Simulation summary

Task: estimate the GGA-PBEsol result for the (10-10) face of zirconium tantalum nitride ZrTaN2 (No. 164) (7.8 Å thick film).
Answer: mean distance to the nearest neighbour 2.149 Å, distance between the film's outermost nuclei 6.400 Å and shortest distance between two atoms 2.075 Å

Q: What does GGA-PBE give for the (001) surface of bcc Fe (Im-3m) (8.5 Å film)?
A: The mean distance to the nearest neighbour is 2.453 Å, the distance between the film's outermost nuclei is 7.169 Å and the shortest distance between two atoms is 2.442 Å.

Task: estimate the r²SCAN result for the (100) surface of ThBi2 (P4/nmm) (9.0 Å film).
Answer: mean distance to the nearest neighbour 3.207 Å, distance between the film's outermost nuclei 7.838 Å and shortest distance between two atoms 3.142 Å

Q: What does rev-vdW-DF2 give for a 2D form of GeSb2STe3 (No. 160) (1L)?
A: The mean distance to the nearest neighbour is 2.888 Å, the height between the outermost atoms is 10.63 Å and the lattice constant a is 4.154 Å.

Q: What does GGA-PBEsol give for a (11-20)-oriented ordered HgS0.6Se0.4 surface (No. 160) (6.4 Å thick film)?
A: The mean distance to the nearest neighbour is 2.513 Å, the distance between the film's outermost nuclei is 4.761 Å and the shortest distance between two atoms is 2.410 Å.

Task: estimate the PBE+D3(BJ) result for a sheet of SnGeS2Se2 (P2/m) (3 layers).
Answer: mean distance to the nearest neighbour 2.524 Å, height between the outermost atoms 14.88 Å and mean spacing of the layers 5.837 Å

Q: What does GGA-PBE give for a (010)-oriented ordered PdGe0.5Si0.5 surface (No. 26) (12.5 Å thick film)?
A: The mean distance to the nearest neighbour is 2.462 Å, the distance between the film's outermost nuclei is 11.30 Å and the shortest distance between two atoms is 2.380 Å.

Q: What does PBE+D3(BJ) give for a sheet of TiSn2S6 (C2/m) (1 layer)?
A: The mean distance to the nearest neighbour is 2.504 Å, the height between the outermost atoms is 2.983 Å, the lattice constant a is 3.569 Å and the lattice constant b is 18.76 Å.

Task: estimate the GGA-PBEsol result for the (11-20) surface of delafossite LaCuO2 (R-3m) (5.7 Å film).
Answer: mean distance to the nearest neighbour 1.920 Å, distance between the film's outermost nuclei 3.623 Å and shortest distance between two atoms 1.790 Å

Task: estimate the LDA result for the (001) surface of MnZnTe2 (Pnnm) (4.2 Å film).
Answer: mean distance to the nearest neighbour 2.693 Å, distance between the film's outermost nuclei 3.004 Å and shortest distance between two atoms 2.677 Å

Task: estimate the rev-vdW-DF2 result for a 2D form of Ge2NI (No. 31) (2L).
Answer: mean distance to the nearest neighbour 2.189 Å, height between the outermost atoms 16.53 Å and mean spacing of the layers 9.640 Å

Q: What does GGA-PBE give for the (010) face of tungsten titanium vanadium oxide W2TiVO8 (No. 65) (3.4 Å thick film) (remark: doubtful)?
A: The mean distance to the nearest neighbour is 1.931 Å, the distance between the film's outermost nuclei is 2.602 Å and the shortest distance between two atoms is 1.927 Å.

Task: estimate the r²SCAN result for a (11-20)-oriented wurtzite cadmium oxide surface (No. 186) (5.5 Å thick film).
Answer: mean distance to the nearest neighbour 2.142 Å, distance between the film's outermost nuclei 3.689 Å and shortest distance between two atoms 2.117 Å

Q: What does GGA-PBEsol give for the (001) face of vanadium tungsten silicide VW2Si6 (No. 71) (9.5 Å thick film)?
A: The mean distance to the nearest neighbour is 2.537 Å, the distance between the film's outermost nuclei is 7.799 Å and the shortest distance between two atoms is 2.499 Å.

Task: estimate the GGA-PBE result for a (110)-oriented intermetallic NiIr surface (No. 123) (3.8 Å thick film).
Answer: mean distance to the nearest neighbour 2.497 Å, distance between the film's outermost nuclei 1.787 Å and shortest distance between two atoms 2.497 Å

Task: estimate the GGA-PBEsol result for a (10-11)-oriented 3R-calcium disilicide surface (9.7 Å thick film).
Answer: mean distance to the nearest neighbour 2.578 Å, distance between the film's outermost nuclei 7.355 Å and shortest distance between two atoms 2.360 Å

Task: estimate the GGA-PBE result for the (110) surface of zinc-blende AlAs (F-43m) (12.2 Å film).
Answer: mean distance to the nearest neighbour 2.463 Å, distance between the film's outermost nuclei 10.60 Å and shortest distance between two atoms 2.446 Å

Task: estimate the r²SCAN result for a 2D form of Ta2Sn2Se5S3.
Answer: mean distance to the nearest neighbour 2.558 Å, height between the outermost atoms 3.141 Å, lattice constant a 7.235 Å, lattice constant b 13.39 Å, mean distance from S to its 3 nearest neighbours 2.553 Å and mean distance from Se to its 3 nearest neighbours 2.679 Å

Task: estimate the GGA-PBEsol result for a (001)-oriented MnP-type nickel germanide surface (11.5 Å thick film).
Answer: mean distance to the nearest neighbour 2.331 Å, distance between the film's outermost nuclei 10.19 Å and shortest distance between two atoms 2.318 Å

Task: estimate the GGA-PBE result for the (11-20) face of rubidium lithium iron fluoride Rb2LiFeF6 (No. 164) (6.1 Å thick film).
Answer: mean distance to the nearest neighbour 2.085 Å, distance between the film's outermost nuclei 5.237 Å and shortest distance between two atoms 1.852 Å

Q: What does GGA-PBEsol give for a sheet of Hf2SnS3O3?
A: The mean distance to the nearest neighbour is 2.196 Å, the height between the outermost atoms is 3.259 Å, the lattice constant a is 3.369 Å, the lattice constant b is 17.78 Å, the mean distance from S to its 3 nearest neighbours is 2.543 Å and the mean distance from O to its 3 nearest neighbours is 2.117 Å.

Q: What does GGA-PBEsol give for a (010)-oriented intermetallic TaW surface (No. 65) (13.7 Å thick film)?
A: The mean distance to the nearest neighbour is 2.736 Å, the distance between the film's outermost nuclei is 11.46 Å and the shortest distance between two atoms is 2.676 Å.

Task: estimate the PBE+D3(BJ) result for a 2D form of W3S4Se2 (No. 8) (2L).
Answer: mean distance to the nearest neighbour 2.436 Å, height between the outermost atoms 9.548 Å and mean spacing of the layers 6.227 Å

Q: What does GGA-PBEsol give for a (010)-oriented intermetallic CaBi2 surface (No. 63) (8.4 Å thick film)?
A: The mean distance to the nearest neighbour is 3.250 Å, the distance between the film's outermost nuclei is 5.819 Å and the shortest distance between two atoms is 3.243 Å.